Computed values

* MoZrSe4 (P-6m2), +2% biaxial strain in the (0001) plane: rev-vdW-DF2 energy relative to the unstrained cell 9.276 meV/atom, mean in-plane stress, positive in tension 3.237 GPa
* Al5InAs3P3 (#1), uniaxial strain ∥ [100]: +3.6%: GFN1-xTB (tight binding) energy relative to the unstrained cell 6.988 meV/atom, uniaxial stress, positive in tension 2.848 GPa
* Ge2N2O (#36), uniaxial [010] strain of +3%, laterally clamped: DFT (PBEsol) energy relative to the unstrained cell 5.048 meV/atom, uniaxial stress, positive in tension 4.420 GPa
* Ge2Si3 (#12), +2% isotropic strain within the (001) plane: DFT (PBEsol) energy relative to the unstrained cell 8.718 meV/atom, mean in-plane stress, positive in tension 3.232 GPa
* SnWO5 (#6), uniaxial [100] strain of +2.4%, laterally clamped: DFT (PBEsol) energy relative to the unstrained cell 5.032 meV/atom, uniaxial stress, positive in tension 5.015 GPa
* HfWO5 (#31), uniaxial [001] strain of -1.5%, laterally clamped: DFT (PBE) energy relative to the unstrained cell 3.060 meV/atom, uniaxial stress, positive in tension -4.135 GPa
* alpha-Ge3N4, uniaxial strain ∥ [0001]: -1%: DFT (PBE) energy relative to the unstrained cell 1.128 meV/atom, uniaxial stress, positive in tension -2.703 GPa
* zinc-blende GaN (F-43m), +1.2% biaxial strain in the (001) plane: PBE+D3(BJ)-ATM energy relative to the unstrained cell 2.530 meV/atom, mean in-plane stress, positive in tension 2.890 GPa
* YSc2In2N5 (#160), +1.6% isotropic strain within the (0001) plane: PET-OMat-S (machine-learned potential) energy relative to the unstrained cell 7.575 meV/atom, mean in-plane stress, positive in tension 5.802 GPa
* AgTaO3 (#221), +1.5% isotropic strain within the (001) plane: PET-OMat-S (machine-learned potential) energy relative to the unstrained cell 7.767 meV/atom, mean in-plane stress, positive in tension 6.290 GPa
* GeSi4C5 (#8), uniaxial strain ∥ [010]: +3%: RPBE+D3 (remark: doubtful: it includes the strain energy of another functional's geometry) energy relative to the unstrained cell 8.283 meV/atom
* 21R-SiC (R3m), +1.6% biaxial strain in the (0001) plane: PET-MAD-S 1.6 (machine-learned potential) energy relative to the unstrained cell 8.871 meV/atom, mean in-plane stress, positive in tension 8.322 GPa
* CsCl-type RbBr (#221), uniaxial strain ∥ [110]: +2.25%: DFT (r2SCAN) energy relative to the unstrained cell 1.115 meV/atom, uniaxial stress, positive in tension 0.469 GPa
* TaPO5 (#15), -2.4% isotropic strain within the (100) plane: DFT (r2SCAN) energy relative to the unstrained cell 11.39 meV/atom, mean in-plane stress, positive in tension -5.700 GPa
* TaMo2CN2 (#8), +0.8% isotropic strain within the (100) plane: PET-OMat-S (machine-learned potential) energy relative to the unstrained cell 2.799 meV/atom, mean in-plane stress, positive in tension 5.328 GPa
* SrHfCu8Ge2 (#65), -2.4% isotropic strain within the (010) plane: DFT (PBEsol) (remark: doubtful) energy relative to the unstrained cell 13.26 meV/atom
* GaS, isolated sheet, isotropic in-plane strain of +2.4%: DFT (PBE) energy relative to the unstrained cell 8.888 meV/atom, mean in-plane stress, positive in tension 2.105 N/m
* Sc2ZnSiO6 (#14), sheared by +2.25% between the [100] and [010] axes: rigid-ion Morse (force field) energy relative to the unstrained cell 1.522 meV/atom, shear stress 2.182 GPa
* Si2GeO6 (#21), +2% isotropic strain within the (100) plane: DFT (PBEsol) energy relative to the unstrained cell 5.926 meV/atom, mean in-plane stress, positive in tension 3.318 GPa
* Pb2TeS (P4/mmm), +1.8% shear strain between [110] and [001]: DFT (PBEsol) energy relative to the unstrained cell 0.371 meV/atom, shear stress 0.277 GPa
* HfTiC (#160), +1% (0001) biaxial strain, out-of-plane dimension fixed: MACE-MPA-0 (machine-learned potential) energy relative to the unstrained cell 3.525 meV/atom, mean in-plane stress, positive in tension 3.748 GPa
* ZnAl2SnO6 (#164), +2% isotropic strain within the (0001) plane: PBE+D3(BJ) energy relative to the unstrained cell 7.591 meV/atom, mean in-plane stress, positive in tension 5.048 GPa
* Mn2Ir2SnSi (#31), +2% (001) biaxial strain, out-of-plane dimension fixed: PET-OMat-S (machine-learned potential) energy relative to the unstrained cell 7.881 meV/atom, mean in-plane stress, positive in tension 3.922 GPa
* CuAlTe2 (#156), -1% isotropic strain within the (0001) plane: DFT (PBEsol) energy relative to the unstrained cell 2.001 meV/atom, mean in-plane stress, positive in tension -1.139 GPa
* willemite-II Si3N4 (I-43d), -1.5% biaxial strain in the (111) plane, other dimensions held: DFT (PBE) energy relative to the unstrained cell 9.347 meV/atom, mean in-plane stress, positive in tension -10.25 GPa
* FePd2PtNi4 (#99), uniaxial [001] strain of +2.25%, laterally clamped: MACE-MPA-0 (machine-learned potential) energy relative to the unstrained cell 5.095 meV/atom, uniaxial stress, positive in tension 5.510 GPa
* HfZrTi2O8 (#115), -2.4% isotropic strain within the (110) plane: AM05 energy relative to the unstrained cell 8.408 meV/atom, mean in-plane stress, positive in tension -4.493 GPa
* In2GaN3 (#6), uniaxial [010] strain of +2.4%, laterally clamped: GFN1-xTB (tight binding) energy relative to the unstrained cell 3.585 meV/atom, uniaxial stress, positive in tension 3.109 GPa
* rock-salt MgO, +1% isotropic strain within the (001) plane: rigid-ion Morse (force field) energy relative to the unstrained cell 1.848 meV/atom, mean in-plane stress, positive in tension 3.028 GPa
* ThAl2 (#191), uniaxial strain ∥ [0001]: -1.2%: MACE-MPA-0 (machine-learned potential) energy relative to the unstrained cell 0.539 meV/atom, uniaxial stress, positive in tension -0.593 GPa
* ThCu2Sn2 (P4/nmm), +2% biaxial strain in the (001) plane, other dimensions held: DFT (PBEsol) energy relative to the unstrained cell 10.79 meV/atom, mean in-plane stress, positive in tension 3.980 GPa
* SnBiSbTe4, sheet, +2% uniaxial strain in its plane, at right angles to a shortest lattice vector: PET-OMat-S (machine-learned potential) energy relative to the unstrained cell 1.581 meV/atom, uniaxial stress, positive in tension 1.054 N/m